First-principles data

crystal  system  method  r(Ru-Br) (center to ligand) [Å]  minimum Ru–C distance between central atom and ligand [Å]  maximum centre-to-ligand Ru–C distance [Å]  bromine–ruthenium–bromine angle [deg]  minimum Br-Ru-C angle [deg]  maximum bond angle θ(Br-Ru-C) [deg]
gaseous RuBr2(CO)3⁺  doublet, cation of: dibromotricarbonylruthenium  ωB97X-D3(BJ)  2.459  1.851  1.944  69  97  166